c-indium sesquioxide, In-site B (B(In)), B displaced from the C2 In site (B_i–V_In-like), q = 0, 1×10²⁰ defects/cm³ by PBEsol (partly with r2SCAN force constants) + T-matrix and Boltzmann transport (remark: the same calculation in r2SCAN missed its lab check) → mean phonon-defect scattering rate from the force-constant change alone (0.5 THz) 0.21 ns⁻¹, mean phonon-defect scattering rate from the force-constant change alone (1 THz) 4.1 ns⁻¹, mean phonon-defect scattering rate from the force-constant change alone (1.5 THz) 41 ns⁻¹, mean phonon-defect scattering rate from the force-constant change alone (2 THz) 110 ns⁻¹, mean phonon-defect scattering rate from the force-constant change alone (3 THz) 120 ns⁻¹, mean phonon-defect scattering rate from the force-constant change alone (4 THz) 120 ns⁻¹
low-density a-InGaZnO4 (ρ = 5.24 g/cm³), Zn atom (bonded to 4 O at 1.88 to 2.13 Å), quenched, defect-free, sample ID 3 by LAK on r2SCAN geometries (remark: such values missed their lab check; a learned potential made the glass) → quadrupole coupling C_Q of ⁶⁷Zn -25.1 MHz
amorphous HfO2 with 6.7 OH per 100 Å² of surface, reaction O-H* + HfCp2Me2 → O-Hf(C5H5)2Me* + CH4 (HfCp2Me2 = bis(cyclopentadienyl)dimethylhafnium) at a full inhibitor layer of aniline (bound by aniline + OH* → C6H6N* + H2O; 4.2 per nm²), A = 1.19 nm², P = 10 Pa by transition-state theory on ωB97M-V//r2SCAN+rVV10 (remark: not checked against measurements; from a constrained structure, not a true saddle; one patch of a glass that a learned potential made; with estimated vibrations) → log10 of the rate constant of the reaction from the adsorbed state in s⁻¹ (250 °C) -45.4
gaseous ScH2(NH2), name: amidodihydridoscandium by ωB97M-V//ωB97X-D3(BJ) → H 1s share of the orbital emptied by vertical ionization 77 %, Sc 3d share of the orbital emptied by vertical ionization 16 %, share of the orbital emptied by vertical ionization that lies outside the free atoms' occupied shells 6 %, root-mean-square radius of the orbital emptied by vertical ionization 1.8 Å
Ta in place of Hf paired with N in place of O at the 180° domain wall on (010) in polar orthorhombic (Pca21) Hf0.5Zr0.5O2, with the tetragonal pattern reversed and the polar layers in register, which is locally Pbca, cations ordered in planes that alternate along c, charge 0, defect at (0, 0, 0) and (0.25, -0.25, 0.25) of the non-polar parent's cell, 3-fold O site, one defect per 53 Å² of wall by HSE06 on r2SCAN+rVV10 geometries (remark: not checked against measurements) → binding energy to the wall (positive if they attract) 0.089 eV, size of its energy difference between the two domains 0.001 eV
reaction NH* → H* + N* on Si/Ti-terminated C54-TiSi2(131) (axes a < b < c) by harmonic transition-state theory on rev-vdW-DF2 (remark: this method missed its lab check on barriers) → log10 of the forward rate constant in s⁻¹ (200 °C) -2.9, log10 of the forward rate constant in s⁻¹ (300 °C) -0.1, log10 of the forward rate constant in s⁻¹ (400 °C) 1.9, log10 of the backward rate constant in s⁻¹ (300 °C, per site at unit coverages) 1.2
alpha-quartz silicon dioxide, complex of Si-site Al and the H interstitial (Al(Si)–H(i)), charge +1, spin 1/2, about C1 symmetry, nucleus: O with 1 Si at 1.61 Å and 1 Al at 1.69 Å, 2.65 Å from the atom with the most spin by DD-PBE0 on HSE06 geometries (remark: HSE06, which gave the structure, may spread the hole too far) → isotropic ¹⁷O hyperfine coupling a -14.9 MHz, axial ¹⁷O hyperfine coupling b (A∥ = a + 2b) -26.9 MHz, quadrupole coupling eQVzz/h of ¹⁷O 4.12 MHz, net spin on the atom (in its Voronoi cell) 0.153 electrons
Si–Si bond cleavage in the silicon cluster model Si(SiH3)2(OH)-SiH3 by HF and acetic acid in aqueous solution, reactants plus 3 explicit H2O, preformed etchant complex conc. 1 M, associative mechanism by ωB97M-V/C-PCM//B3LYP-D4 (remark: this method missed its lab check; the change with temperature is unreliable) → log10 of the Eyring rate per bond in s⁻¹ (80 °C, 1 mol/L of preassociated etchant) -2.8
aqueous conversion of [Fe(C3H7NO2)(OH)(H2O)4]²⁺ (octahedral, sextet, ligand bound by 1 carboxyl O, protonated at amine N) to [Fe(C3H6NO2)(H2O)4]²⁺ (octahedral, sextet, ligand bound by 1 amine N and 1 carboxyl O), balanced by liquid water; ligand, in any protonation state: L-alaninate by LC-ωPBE-D3(BJ)/SMD//B3LYP-D4 with no outer waters (remark: not checked against measurements) → standard Gibbs energy change at 25 °C 4.2 kJ/mol
gas-phase dissociative electron attachment e⁻ + Mg(OH)(OEt) → Mg(OEt) + OH⁻ by ωB97M-V//ωB97X-D3(BJ) (remark: not checked against measurements) → thermochemical threshold energy at 0 K 2.98 eV
fcc nickel, Nb on a lattice site (Nb(Ni)) by RPBE (remark: this method missed its lab check) → change in formation energy at a hydrostatic volume change of -1.5% 110 meV, change in formation energy at a hydrostatic volume change of +1.5% -103 meV, change in formation energy at -2% biaxial strain in the (111) plane 216 meV, change in formation energy at +2% biaxial strain in the (111) plane -187 meV, change in formation energy at -1% strain under uniaxial stress along [100] 20 meV, change in formation energy at +1% strain under uniaxial stress along [100] -21 meV
splitting of SiHCH2CHCH2* into CH2CHCH2* and SiH* on the CoSi2(111) surface with silicon as the outermost layer by r2SCAN+rVV10//rev-vdW-DF2 (remark: the same calculation in rev-vdW-DF2 missed its lab check) → activation barrier from the adsorbed reactant 0.88 eV
Nb (space group Im-3m), in shear on (112) along [-1-11], other stresses relaxed by RPBE → true shear stress (at 1.4% shear strain) 0.39 GPa, true shear stress (at 3.5% shear strain) 0.72 GPa, true shear stress (at 7% shear strain) 1.91 GPa, true shear stress (at 10.5% shear strain) 3.44 GPa, true shear stress (at 14% shear strain) 4.78 GPa, true shear stress (at 17.5% shear strain) 5.68 GPa
elementary step MoI3* + * → MoI2* + I* on Mo(321) by rev-vdW-DF2 (remark: this method puts whole depositions too far uphill; a bond is so stretched that an adsorbate may be little more than its pieces) → reaction energy (each species adsorbed separately) -0.20 eV
WNiP2 (space group P63/mmc), r2SCAN structure by r2SCAN → mean Fermi velocity 5.27 ×10⁵ m/s
cyclo[C(CHCH3)CCHCHCH]* + O* → cyclo[C(CHCH2)CCHCHCH]* + OH* on Ru(10-15) by r2SCAN+rVV10//rev-vdW-DF2 (remark: the same calculation in rev-vdW-DF2 missed its lab check) → activation barrier from the separately adsorbed reactants 0.89 eV
monoclinic HfO2, space group P21/c, with La on 6.25% and W on 3.12% of cation sites, σ = 0, single SQS configuration, Hf29La2WO64 by LDA (remark: not checked against measurements) → energy relative to the polar Pca21 phase -26.7 meV per formula unit
monoclinic (P21/c) Hf0.5Zr0.5O2 with La on 12.5% of the cation sites and F on 6.25% of the anion sites, stress-free, one quasi-random Hf14Zr14La4O60F4 cell by r2SCAN+rVV10 → mean Bader charge of La 2.17 e, mean Bader charge of Hf 2.72 e, mean Bader charge of Zr 2.68 e, mean Bader charge of O -1.35 e, mean Bader charge of F -0.81 e
bond-breaking step that turns adsorbed C2H2 into adsorbed CHC plus hydrogen adatom on Ni/Si-terminated NiSi(111) by r2SCAN+rVV10//rev-vdW-DF2 (remark: the same calculation in rev-vdW-DF2 missed its lab check) → activation barrier from the adsorbed reactant 1.98 eV, energy of the transition state relative to the gas-phase reactant -1.19 eV
gas-phase ion-pair formation e⁻ + GeMe(NMe2) → GeMe⁺ + NMe2⁻ + e⁻ by PBE0-D3(BJ)//ωB97X-D3(BJ) (remark: not checked against measurements) → thermochemical threshold energy at 0 K 9.80 eV
α-Al2O3 (space group R-3c), interstitial S, in the lowest form on its migration path by PBEsol (remark: a rival form or path lies close; not checked against measurements) → lowest principal value of the elastic dipole (positive if it expands the crystal) (charge -2, Fermi level at the valence band top) 21.2 eV, middle principal value of the elastic dipole (positive if it expands the crystal) (charge -2, Fermi level at the valence band top) 41.2 eV, highest principal value of the elastic dipole (positive if it expands the crystal) (charge -2, Fermi level at the valence band top) 52.2 eV
intermediate in the aqueous cleavage of the Si-O bond of Si(OSiH3)2(CH3)-OSiH3 (a cluster model of a low-k organosilicate) by H3PO4, 3 further explicit waters, etchant at 1 mol/L, associative path; at this point: adduct by B3LYP-D4/C-PCM → Si-O distance (bond to the leaving group) 1.704 Å
SiF-covered Si-terminated HfSi(210) surface (cell axes b < c < a), lateral cell area: 1.07 nm² by rev-vdW-DF2 → work function (15.0 per nm²) 6.91 eV, mean Bader charge per adsorbate (15.0 per nm²) -0.17 e
anatase TiO2 with 2 Al for Ti and 1 Mo for Ti in 16 formula units, lowest arrangement found, stress-free, space group P-4m2, the ideal anatase cell's axes a ≤ b by PBEsol (remark: the same calculation in PBEsol on the r2SCAN+rVV10 structure missed its lab check) → optical permittivity along a 6.40, optical permittivity along b 6.40, optical permittivity along c 5.98
(0001) surface of In0.25Ga0.75N, hydrogen-terminated away from the reaction site, reaction Mg(C5H5)2(g) + NH2* → NH(MgC5H5)* + C5H6(g) (exchange with a surface group; the two bonds swap partners) at a surface Ga atom, 75% H coverage of the top-layer atoms, H bonded to a neighbouring Ga, lateral cell area 1.11 nm² by RPBE//r2SCAN+rVV10 (remark: not checked against measurements; one random arrangement of the alloy) → reaction energy (from the separated reactants to the separated products) 0.29 eV, reaction energy (from the separated reactants to the adsorbed products, before desorption) 0.61 eV, desorption energy of the gaseous product -0.33 eV
elementary step CHCO* + * → CHC* + O* on Ir(211) by rev-vdW-DF2 → C-O distance in the transition state (breaking bond) 2.00 Å, magnitude of the transition state's imaginary frequency (rigid slab) 415 cm-1, net Bader charge on the adsorbate in the transition state -1.00 e, zero-point correction to the forward barrier -0.05 eV
clean (100)-oriented TiN surface, inhibitor layer of imidazole (bound by imidazole → C3H3N2* + ½ H2), slab cell with a surface area of 1.78 nm² by RPBE//r2SCAN+rVV10 (remark: r2SCAN+rVV10 missed its lab check on layers' densities and losses) → saturation coverage (until sites run out or further molecules gain over 0.6 eV less than the first) 3.9 molecules per nm²
zinc-blende Ge0.5Si0.5, Si-site In (In(Si)), ordered structure, -1 charge state by r2SCAN → displacement of In from the lattice site 0.00 Å
gaseous SiCl3(PMe3), name: trichloro(trimethylphosphine)silicon by ωB97M-V//ωB97X-D3(BJ) (remark: not checked against measurements) → adiabatic electron affinity (the anion is in loosely held pieces) 2.69 eV
the gas-phase reaction SiMeCl3 + NH3 → SiMeCl2(NH2) + HCl by r2SCAN-D4//PBE0-D3(BJ) (remark: not checked against measurements; the barrier from the reactants' complex may be much higher) → activation enthalpy at 298 K (one step, from separated reactants) 50.5 kJ/mol
amorphous In-Ga oxide (In:Ga = 1:2), O vacancy holding one H (charge 0; as H on metal; the missing O was bonded to 2 In and 1 Ga; nearest metals Ga at 1.8 Å, In at 2.2 Å, In at 2.3 Å, Ga at 3.0 Å and Ga at 3.4 Å) by LAK on r2SCAN geometries (remark: not checked against measurements; a learned potential made the glass; this form is never the stable one in HSE06) → standard deviation of the whole ESR pattern from In, Ga and H hyperfine splittings 808.3 mT, standard deviation of the whole ESR pattern from In, Ga and H hyperfine splittings (without the nucleus that adds most) 12.3 mT, participation ratio of the spin (as a share of a cell of about 180 atoms) 0.020
Mn(C5H5)(CO)3(cr), molecular solid, P21/c, 4 f.u. per primitive cell by rev-vdW-DF2 (remark: this method missed its lab check on differences between like compounds; probably too high, as the crystal has no thermal expansion or disorder; a very soft mode may overstate the entropy and pressure) → sublimation entropy at 298 K and 1 bar 190 J/(mol K)